clean RuAl(110), surface Ru atom (bonded to 6 Al and 4 Ru, and to N of the adsorbate; 0.1 Å above the adsorbate-free surface's top heavy atom) beside reacted NO (split into N (on Al and Ru) and O (on Al and Ru)), coverage 1.00 per nm² | r2SCAN ΔSCF on r2SCAN+rVV10 geometries (remark: its lab check passed, but had no case like this; other products may be lower) | core-level Ru 3d5/2 binding-energy shift (relative to the substrate's own line): 0.84 eV | initial-state part of the Ru 3d5/2 shift (relative to the substrate's own line): 0.88 eV | final-state (screening) part of the Ru 3d5/2 shift (relative to the substrate's own line): -0.04 eV
surface reaction Al(CH₃CH(CH₂)CH₃)2(ads) + TiBr₄(ads) → Al(CH₃CH(CH₂)CH₃)2Br(ads) + TiBr₃(ads) on Al-terminated Al₃Ti(110) | harmonic transition-state theory on r2SCAN+rVV10//rev-vdW-DF2 (remark: the same calculation in rev-vdW-DF2 missed its lab check on barriers; may include the slab's own magnetism; the program warned about an electronic state; close to its periodic image, so may depend on the cell's size; further bonds break past the saddle) | log10 of the forward rate constant in s⁻¹ (200 °C, per site at unit coverages): 6.3 | log10 of the forward rate constant in s⁻¹ (300 °C, per site at unit coverages): 7.3 | log10 of the forward rate constant in s⁻¹ (400 °C, per site at unit coverages): 8.0 | log10 of the backward rate constant in s⁻¹ (300 °C, per site at unit coverages): 8.7
amorphous In-Ga oxide (In:Ga = 1:1), O atom (bonded to 2 In and 1 Ga; 3.49 Å from the defect) at an O vacancy holding two H (charge +2; as one H on metal and a hydroxyl; the missing O was bonded to 1 In and 2 Ga; nearest metals In at 2.0 Å, Ga at 2.2 Å, Ga at 2.2 Å, Ga at 3.2 Å and In at 3.3 Å) | LAK on r2SCAN geometries (remark: such values missed their lab check; a learned potential made the glass; the structure isn't a minimum in HSE06) | quadrupole coupling C_Q of ¹⁷O: 4.85 MHz
reaction TiBr4* + Si* → TiBr3* + SiBr* on Si-terminated C49-TiSi2(021) (axes a < c < b) | r2SCAN+rVV10//rev-vdW-DF2 (remark: this method puts whole depositions too far uphill; the surface itself rearranges) | reaction energy (each species adsorbed separately): -1.47 eV
vacuum-separated ZrO₂ (111) slab containing 2 cation layers and constructed from the monoclinic structure (space group P21/c), bare | one-shot HSE06 on r2SCAN+rVV10 orbitals and geometries (remark: this method missed its lab check; the k-mesh can miss a band edge) | ionisation energy (from the bulk band edge, mean of both faces): 7.94 eV
clean W(110) surface, reaction HfCp(NMe2)3 → C11H22HfN3* + H* (by C-H scission; HfCp(NMe2)3 = (cyclopentadienyl)tris(dimethylamido)hafnium) at a full inhibitor layer of 1,3-dimethylimidazol-2-ylidene (bound by IMe → C5H7N2* + ½ H2; 3.4 per nm²), 1.48 nm² cell, gas at 10 Pa | transition-state theory on optB88-vdW//r2SCAN+rVV10 (remark: not checked against measurements; a product has no bond to the surface, and might desorb; an unconfirmed saddle; assumes that the H is carried off; with estimated vibrations) | log10 of the net rate per site in s⁻¹, ignoring competing reactions (150 °C): -17.1 | log10 of the net rate per site in s⁻¹, ignoring competing reactions (250 °C): -15.2 | log10 of the net rate per site in s⁻¹, ignoring competing reactions (350 °C): -13.8
hexagonal La₂O₃, vacant O site, charge +2, on the O site with 4 La at 2.37 to 2.45 Å | DFT-r2SCAN | Bader charge of La (mean over 3 atoms 2.5 Å from the defect's centre): 2.06 e | Bader charge of O (mean over 2 atoms 2.6 Å from the defect's centre): -1.38 e | Bader charge of O (one atom 2.7 Å from the defect's centre): -1.38 e | Bader charge of La (one atom 2.7 Å from the defect's centre): 2.07 e | Bader charge of O (mean over 3 atoms 2.8 Å from the defect's centre): -1.43 e | Bader charge of La (one atom 3.7 Å from the defect's centre): 2.10 e
O vacancy occupied by two H in amorphous In-Ga oxide with In:Ga = 1:5, mean over sites | HSE06 (relaxed in HSE06) + transition-state theory with r2SCAN prefactors (remark: a learned potential made the glass; not checked against measurements) | log10 of the lowest-barrier hop's rate per second (charge 0, from two H on metals to one H on metal and a hydroxyl, at 100 °C): -1.6 | log10 of the lowest-barrier hop's rate per second (charge 0, from two H on metals to one H on metal and a hydroxyl, at 250 °C): 2.5 | log10 of the lowest-barrier hop's rate per second (charge 0, from two H on metals to one H on metal and a hydroxyl, at 400 °C): 4.9
Si-terminated PtSi(011) slab (axes b < a < c) carrying adsorbed CH₂N | r2SCAN+rVV10//rev-vdW-DF2 (remark: the same calculation in rev-vdW-DF2 missed its lab check) | formation energy (against CH4(g), NH3(g) and H2(g)): 1.37 eV
freestanding (001)-oriented HfO₂ thin film 6 cation layers thick, cut from the ferroelectric orthorhombic Pca2_1 phase, polar axis c, with 2 NH3 taken up on each face per 26 Å² cell, faces named by its polarization as cut | r2SCAN+rVV10 (remark: not checked against measurements) | energy of the crystal that it was cut from relative to the bulk monoclinic (P21/c) phase: 44.8 meV per cation
amorphous InGaZnO₄ generated with a cooling rate of 270 K/ps, O atom (bonded to 2 Ga and 1 Zn at 1.83 to 2.00 Å), defect-free, quenched sample 7 | HSE06 on r2SCAN geometries (remark: such values missed their lab check; a learned potential made the glass) | quadrupole coupling C_Q of ¹⁷O: 5.84 MHz
cyclo[CCHCH(O)CHCHCH]* + O* → cyclo[CCCH(O)CHCHCH]* + OH* on Mo(321) | rev-vdW-DF2 | C-H distance in the transition state (breaking bond): 1.62 Å | H-O distance in the transition state (forming bond): 1.26 Å | magnitude of the transition state's imaginary frequency (rigid slab): 1522 cm-1 | net Bader charge on the adsorbate in the transition state: -2.89 e | zero-point correction to the forward barrier: -0.13 eV
gas-phase silylation reaction Zn(C₂H₅)₂ + SiH₂Cl₂ → Zn(SiHCl₂)(C₂H₅) + C₂H₆ | ωB97M-V//ωB97X-D3(BJ) | Eckart tunneling factor at the highest transition state (100 °C): 5.5 | Eckart tunneling factor at the highest transition state (200 °C): 2.5 | Eckart tunneling factor at the highest transition state (300 °C): 1.8 | Eckart tunneling factor at the highest transition state (400 °C): 1.5
clean Co(0001) surface, reaction [C5H14NSi]* + MoO2Cl2 → Cl* + [C5H14NSi]MoO2Cl* at a full inhibitor layer of (dimethylamino)trimethylsilane (bound by SiMe3(NMe2) → SiC5H14N* + ½ H2; 2.0 per nm²), 1.47 nm² cell | r2SCAN+rVV10 (remark: not checked against measurements; other bonds change too) | reaction energy (from the separated reactants to the adsorbed products): -3.09 eV
amorphous ternary oxide containing indium and zinc in a mole ratio of 1 to 3, H atom (neighbours Zn at 1.72 Å (which has 4 O), Zn at 2.02 Å (4 O), Zn at 2.02 Å (4 O); nearest O at 2.13 and 2.39 Å) with the most spin in its sphere at interstitial H (charge 0; as H on metal; nearest metals Zn at 1.7 Å, Zn at 2.0 Å, Zn at 2.0 Å, Zn at 2.7 Å and Zn at 3.1 Å) | HSE06 on r2SCAN geometries (remark: a learned potential made the glass; the structure isn't a minimum in HSE06; this form is never the stable one in HSE06) | isotropic ¹H hyperfine coupling: 833 MHz | principal ¹H hyperfine value (smallest in size): 829 MHz | principal ¹H hyperfine value (middle in size): 834 MHz | principal ¹H hyperfine value (largest in size): 836 MHz
amorphous SiO₂ film surface with an areal OH density of 4.1/nm², MoO2Cl2 adsorbed on a full inhibitor layer of butyl(dimethylamino)dimethylsilane (bound by SiMe2(nBu)(NMe2) + H* → SiC6H15* + C2H7N; 2.1 per nm²), 1.45 nm² cell, gas at 10 Pa | transition-state theory on optB88-vdW//r2SCAN+rVV10 (remark: not checked against measurements; one patch of a glass that a learned potential made; the slab has a lower form; with estimated vibrations) | log10 of the equilibrium fractional coverage by the intact molecule, ignoring reactions (400 °C): -8.3